Calculated properties

Hf3Ni2Rh2As4 (space group Pm) was studied in r2SCAN, where its elastic modulus c$_{44}$ equals 74.2 GPa, its elastic modulus c$_{55}$ equals 61.7 GPa, its elastic modulus c$_{66}$ equals 73.5 GPa, its elastic modulus c$_{15}$ equals -13.2 GPa, its elastic modulus c$_{25}$ equals -1.6 GPa and its elastic modulus c$_{35}$ equals -15.8 GPa. Within r2SCAN+rVV10, rock-salt SrSe (space group Fm-3m) is found to have an elastic modulus c$_{11}$ of 111 GPa, an elastic modulus c$_{12}$ of 14.8 GPa and an elastic modulus c$_{44}$ of 22.9 GPa. CNb$_4$Zn$_2$ (space group Fd$\bar{3}$m) was studied in r2SCAN, where its elastic modulus c$_{11}$ equals 347 GPa, its elastic modulus c$_{12}$ equals 124 GPa and its elastic modulus c$_{44}$ equals 77.9 GPa. Within r2SCAN, BaGa$_2$O$_8$Si$_2$ (space group C2/c) is found to have an elastic modulus c$_{46}$ of -3.6 GPa. NiNb$_2$O$_6$ (nickel niobate) (space group P$\bar{1}$) was studied in r2SCAN+U, where its elastic modulus c$_{44}$ equals 55.9 GPa, its elastic modulus c$_{55}$ equals 56.4 GPa, its elastic modulus c$_{66}$ equals 55.6 GPa, its elastic modulus c$_{14}$ equals 6.0 GPa, its elastic modulus c$_{15}$ equals -3.5 GPa and its elastic modulus c$_{16}$ equals 1.4 GPa. Within r2SCAN, AlBaO$_5$Ta (space group C2/c) (remark: elastically unstable) is found to have an elastic modulus c$_{46}$ of 24.3 GPa. Within r2SCAN, MgO$_8$S$_2$Sn (space group C2/m) is found to have an elastic modulus c$_{11}$ of 79.9 GPa, an elastic modulus c$_{12}$ of 43.5 GPa, an elastic modulus c$_{13}$ of 29.1 GPa, an elastic modulus c$_{22}$ of 158 GPa, an elastic modulus c$_{23}$ of 56.7 GPa and an elastic modulus c$_{33}$ of 103 GPa. Within r2SCAN+rVV10, ordered Ba$_{0.5}$Sr$_{0.5}$RhGe (space group P4mm) is found to have an elastic modulus c$_{11}$ of 109 GPa, an elastic modulus c$_{12}$ of 38.0 GPa, an elastic modulus c$_{13}$ of 17.4 GPa, an elastic modulus c$_{33}$ of 24.5 GPa, an elastic modulus c$_{44}$ of 15.5 GPa and an elastic modulus c$_{66}$ of 59.5 GPa. Cs$_3$PuO$_4$(OH)$_2$·3H$_2$O (space group C2/c) was studied in r2SCAN, where its elastic modulus c$_{44}$ equals 9.2 GPa, its elastic modulus c$_{55}$ equals 11.5 GPa, its elastic modulus c$_{66}$ equals 11.7 GPa, its elastic modulus c$_{15}$ equals 4.4 GPa, its elastic modulus c$_{25}$ equals -0.6 GPa and its elastic modulus c$_{35}$ equals 7.1 GPa. C24H21F2NO3 (space group P1) was studied in r2SCAN+rVV10, where its elastic modulus c$_{11}$ equals 16.9 GPa, its elastic modulus c$_{12}$ equals 11.3 GPa, its elastic modulus c$_{13}$ equals 12.3 GPa, its elastic modulus c$_{22}$ equals 24.9 GPa, its elastic modulus c$_{23}$ equals 9.7 GPa and its elastic modulus c$_{33}$ equals 35.0 GPa. IrMgO$_4$ (space group P2$_1$/c) was studied in r2SCAN, where its elastic modulus c$_{44}$ equals 137 GPa, its elastic modulus c$_{55}$ equals 88.5 GPa, its elastic modulus c$_{66}$ equals 131 GPa, its elastic modulus c$_{15}$ equals 24.9 GPa, its elastic modulus c$_{25}$ equals -41.8 GPa and its elastic modulus c$_{35}$ equals 1.0 GPa. Bi$_4$O$_{11}$V$_2$ (space group P$\bar{1}$) was studied in r2SCAN, where its elastic modulus c$_{11}$ equals 103 GPa, its elastic modulus c$_{12}$ equals 25.0 GPa, its elastic modulus c$_{13}$ equals 26.9 GPa, its elastic modulus c$_{22}$ equals 114 GPa, its elastic modulus c$_{23}$ equals 37.6 GPa and its elastic modulus c$_{33}$ equals 111 GPa. BaF$_7$Ta (space group Pa$\bar{3}$) was studied in r2SCAN, where its elastic modulus c$_{11}$ equals 76.6 GPa, its elastic modulus c$_{12}$ equals 40.2 GPa and its elastic modulus c$_{44}$ equals 32.9 GPa. Within r2SCAN, KLi$_6$O$_6$Ta (space group R$\bar{3}$m) is found to have an elastic modulus c$_{11}$ of 176 GPa, an elastic modulus c$_{12}$ of 75.2 GPa, an elastic modulus c$_{13}$ of 50.7 GPa, an elastic modulus c$_{33}$ of 223 GPa, an elastic modulus c$_{44}$ of 60.0 GPa and an elastic modulus c$_{14}$ of 24.4 GPa. Cl$_6$INb$_3$Te (space group P3m1) was studied in r2SCAN+rVV10, where its elastic modulus c$_{11}$ equals 88.5 GPa, its elastic modulus c$_{12}$ equals 23.5 GPa, its elastic modulus c$_{13}$ equals 3.1 GPa, its elastic modulus c$_{33}$ equals 27.0 GPa, its elastic modulus c$_{44}$ equals 4.2 GPa and its elastic modulus c$_{14}$ equals -0.6 GPa. MgPtTiZn (space group F$\bar{4}$3m) was studied in r2SCAN, where its elastic modulus c$_{11}$ equals 164 GPa, its elastic modulus c$_{12}$ equals 118 GPa and its elastic modulus c$_{44}$ equals 85.9 GPa. Y6Mg5In (space group Cmmm) was studied in r2SCAN, where its elastic modulus c$_{11}$ equals 99.8 GPa, its elastic modulus c$_{12}$ equals 2.8 GPa, its elastic modulus c$_{13}$ equals 39.3 GPa, its elastic modulus c$_{22}$ equals 100 GPa, its elastic modulus c$_{23}$ equals 37.7 GPa and its elastic modulus c$_{33}$ equals 65.4 GPa. Within r2SCAN, Na5LaMo4O16 (space group I41/a) is found to have an elastic modulus c$_{11}$ of 82.0 GPa, an elastic modulus c$_{12}$ of 32.6 GPa, an elastic modulus c$_{13}$ of 38.2 GPa, an elastic modulus c$_{33}$ of 80.4 GPa, an elastic modulus c$_{44}$ of 21.5 GPa and an elastic modulus c$_{66}$ of 18.5 GPa. Al$_6$Ge$_2$Pt (space group P$\bar{6}$2m) was studied in r2SCAN, where its elastic modulus c$_{11}$ equals 145 GPa, its elastic modulus c$_{12}$ equals 98.7 GPa, its elastic modulus c$_{13}$ equals 58.0 GPa, its elastic modulus c$_{33}$ equals 134 GPa and its elastic modulus c$_{44}$ equals 35.7 GPa. Within r2SCAN, Mg14HfSn (space group Amm2) is found to have an elastic modulus c$_{11}$ of 85.5 GPa, an elastic modulus c$_{12}$ of 23.2 GPa, an elastic modulus c$_{13}$ of 24.0 GPa, an elastic modulus c$_{22}$ of 92.8 GPa, an elastic modulus c$_{23}$ of 29.6 GPa and an elastic modulus c$_{33}$ of 84.1 GPa. IrK$_2$O$_6$Tl$_2$ (space group C2/m) was studied in r2SCAN, where its elastic modulus c$_{46}$ equals 2.8 GPa. Hf2BiAs (space group P63/mmc) was studied in r2SCAN, where its elastic modulus c$_{11}$ equals 163 GPa, its elastic modulus c$_{12}$ equals 79.4 GPa, its elastic modulus c$_{13}$ equals 89.7 GPa, its elastic modulus c$_{33}$ equals 182 GPa and its elastic modulus c$_{44}$ equals 101 GPa. Within r2SCAN, La$_2$PdRh (space group P2$_1$/m) is found to have an elastic modulus c$_{11}$ of 85.7 GPa, an elastic modulus c$_{12}$ of 67.5 GPa, an elastic modulus c$_{13}$ of 53.4 GPa, an elastic modulus c$_{22}$ of 97.3 GPa, an elastic modulus c$_{23}$ of 71.0 GPa and an elastic modulus c$_{33}$ of 105 GPa. Ca$_2$S$_4$SrY (space group P2/m) was studied in r2SCAN, where its elastic modulus c$_{46}$ equals 15.3 GPa. Within r2SCAN, MgO$_5$Te$_2$ (space group Pbcn) is found to have an elastic modulus c$_{44}$ of 36.6 GPa, an elastic modulus c$_{55}$ of 58.5 GPa and an elastic modulus c$_{66}$ of 40.8 GPa. Within r2SCAN+rVV10, Ba$_2$S$_6$Se (space group P$\bar{1}$) is found to have an elastic modulus c$_{24}$ of 1.1 GPa, an elastic modulus c$_{25}$ of -0.9 GPa, an elastic modulus c$_{26}$ of -0.1 GPa, an elastic modulus c$_{34}$ of 1.3 GPa, an elastic modulus c$_{35}$ of 0.1 GPa and an elastic modulus c$_{36}$ of 1.1 GPa. NiSeO3·2H2O (space group P21/c) was studied in r2SCAN+U, where its elastic modulus c$_{46}$ equals -6.4 GPa. AsNi$_5$Ti (space group P4/mmm) was studied in r2SCAN, where its elastic modulus c$_{11}$ equals 249 GPa, its elastic modulus c$_{12}$ equals 158 GPa, its elastic modulus c$_{13}$ equals 156 GPa, its elastic modulus c$_{33}$ equals 243 GPa, its elastic modulus c$_{44}$ equals 80.8 GPa and its elastic modulus c$_{66}$ equals 101 GPa. Ba$_2$GaPtRh (space group P4/nmm) was studied in r2SCAN, where its elastic modulus c$_{11}$ equals 83.8 GPa, its elastic modulus c$_{12}$ equals 35.7 GPa, its elastic modulus c$_{13}$ equals 24.2 GPa, its elastic modulus c$_{33}$ equals 51.8 GPa, its elastic modulus c$_{44}$ equals 10.6 GPa and its elastic modulus c$_{66}$ equals 34.2 GPa. O$_3$SrTa (space group P4/mbm) was studied in r2SCAN, where its elastic modulus c$_{11}$ equals 267 GPa, its elastic modulus c$_{12}$ equals 140 GPa, its elastic modulus c$_{13}$ equals 123 GPa, its elastic modulus c$_{33}$ equals 399 GPa, its elastic modulus c$_{44}$ equals 62.0 GPa and its elastic modulus c$_{66}$ equals 150 GPa. Co$_2$Na$_7$O$_6$ (space group Cc) was studied in r2SCAN+U, where its elastic modulus c$_{46}$ equals -3.5 GPa. Al$_2$CoLa (space group Cmcm) was studied in r2SCAN, where its elastic modulus c$_{44}$ equals 53.4 GPa, its elastic modulus c$_{55}$ equals 80.1 GPa and its elastic modulus c$_{66}$ equals 45.9 GPa.